Computed values

formula	space group	case	method	remark	result
HfTiN	C2/m	-	HSE06 hybrid DFT	-	near-Fermi-level density of states (DOS, window half-width ≈ 0.4 eV) 0.482 states/eV per atom
Co6BSn2	Fm-3m	-	r2SCAN meta-GGA	-	a 7.491 Å; calculated density 9.511 g/cm3; avg. NN distance r_NN 2.102 Å; shortest nearest-neighbor distance 1.946 Å
FePt4	I4/m	-	PET-OMat-S (machine-learned potential)	-	average volume per atom 15 A^3/atom
InGaSb2	C222	Sn substituting for In (site 2 of 2), 1 in 9	SOGGA	doubtful: the cells may differ in a second way, such as a distortion that only some of them made, so their differences needn't come from the stated change	near-Fermi-level density of states (DOS, window half-width ≈ 0.4 eV) 0.444 states/eV per atom
rhombohedral perovskite BiAlO3	-	Ag at the Al position (Ag_Al), 1-in-8 replacement	GGA-PBEsol	-	total magnetic moment per cell 2 Bohr magnetons; maximum atom-resolved spin moment 0.731 Bohr magnetons
CaTlI3	-	Cd substituting for Tl in a sheet, 1 in 6	r2SCAN meta-GGA	doubtful	IP 4.8 eV
Li5CuO4	C2/m	-	vdW-DF-cx	-	theoretical maximum gap around the Fermi energy 2.162 eV; theoretical E_LUMO − E_HOMO 1.022 eV
In5P3AsSb	Cm	neutral In-site vacancy (V_In) (next to 2 As, 1 P and 1 Sb), 30 atoms/cell	GGA-PBEsol	doubtful	total magnetic moment per cell 0.000 Bohr magnetons; maximum atom-resolved spin moment 0.000 Bohr magnetons
(1 1 0) SrSiAs2 surface	I-42d	slab thickness = 7.5 Å	r2SCAN meta-GGA	-	IP 4.3 eV
cubic cesium cadmium chloride	-	neutral H at an interstitial site (H_i), 35-atom supercell, elemental reference states	MACE-MPA-0 (machine-learned potential)	-	E_form 0.3 eV
Sc12Ir2Te3Se	P-6	-	r2SCAN meta-GGA	-	average volume per atom 22 A^3/atom
Sr2FeNbO6	P21/c	(010) surface, 11.1 Å film	r2SCAN+rVV10	not the ground state	IP 5.3 eV
lithium trivanadate	P21/m	-	HSE06 hybrid DFT	-	theoretical maximum gap around the Fermi energy 3.035 eV; theoretical E_LUMO − E_HOMO 3.035 eV
Sr2MnAsO6	I4/m	N substituting for O (site 1 of 2), 1 in 24	GGA-PBEsol	-	total magnetic moment per cell 15 Bohr magnetons; maximum atom-resolved spin moment 3.093 Bohr magnetons
RbAu2PSe4	I222	(010) surface, 12.0 Å film	HSE06 hybrid DFT	-	avg. NN distance r_NN 2.458 Å; slab thickness between the outermost nuclei 11.35 Å; shortest nearest-neighbor distance 2.225 Å
Au5CuSn6	P-31m	(10-10) surface, 19.3 Å film	DFT-LDA	-	work function φ 4.6 eV
Sc5Ru4Ga	P4/mmm	neutral Sc-site vacancy (V_Sc) (site 3 of 3), 40-atom supercell, elemental reference states	r2SCAN+rVV10	-	E_form 3.7 eV
Hf3Ir2Cu	P2/m	-	r2SCAN meta-GGA	-	calculated density 15.93 g/cm3; avg. NN distance r_NN 2.797 Å; mean nearest-neighbour (NN) distance of hafnium for a coordination number of 8 2.810 Å
(11-20) ilmenite zinc metastannate surface	-	slab thickness = 5.3 Å	DFT-LDA	-	IP 7.2 eV
RhSn4	Ccce	-	PET-OMAD-S (machine-learned potential)	without LO-TO splitting	ω_max(Γ) 182 cm⁻¹
(1 0 0) LiCl2 surface	P-1	slab thickness = 7.0 Å	BLYP+D3	-	IP 7.0 eV
K2PtTe2	C2/m	P at the Te position (P_Te), 1-in-14 replacement	GGA-PBEsol	-	total magnetic moment per cell 1 Bohr magnetons; maximum atom-resolved spin moment 0.250 Bohr magnetons
BaSrS2O8	P-3m1	Cl at the O position (Cl_O) (1-fold site), 1-in-24 replacement	DFT-LDA	doubtful: it includes the strain energy of another functional's geometry	ΔE_sub 3.0 eV
SrAu2Ga2Sn	-	film with its surfaces parallel to the (11-20) planes, thickness ≈ 9 Å	r2SCAN meta-GGA	-	near-Fermi-level density of states (DOS, window half-width ≈ 0.2 eV) 0.417 states/eV per atom
MgIn5Se8	I-4m2	neutral Se-site vacancy (V_Se) (next to 3 In and 1 Mg), 28 atoms/cell	OFR2	-	near-Fermi-level density of states (DOS, window half-width ≈ 0.4 eV) 0.204 states/eV per atom
half-Heusler lithium zinc arsenide	F-43m	neutral As-site vacancy (V_As), 48 atoms/cell	GGA-PBEsol	doubtful	total magnetic moment per cell 0.330 Bohr magnetons; maximum atom-resolved spin moment 0.015 Bohr magnetons
(0 1 0) Cu2CdGeSSe3 surface	Cm	slab thickness = 16.0 Å	r2SCAN+D3(BJ)	-	IP 5.4 eV
VCrIr6	P-6m2	-	HSE06 hybrid DFT	-	near-Fermi-level density of states (DOS, window half-width ≈ 0.4 eV) 0.460 states/eV per atom
(1 0 0) V2In surface	I4/mmm	slab thickness = 7.9 Å	GGA-PBEsol	-	near-Fermi-level density of states (DOS, window half-width ≈ 0.2 eV) 1.206 states/eV per atom
Ag5Al	Cmmm	neutral Ag-site vacancy (V_Ag) (site 1 of 3), 36 atoms/cell	HISS	doubtful	near-Fermi-level density of states (DOS, window half-width ≈ 0.4 eV) 0.255 states/eV per atom
CoAsS	Pca21	(010) surface, 11.0 Å film	PBEsol+U	-	IP 5.0 eV
LaPt2ZnSi	P4/nmm	neutral Pt-on-Si antisite, 30-atom cell, from the pure elements	PET-OMAD-S (machine-learned potential)	-	E_form 1.3 eV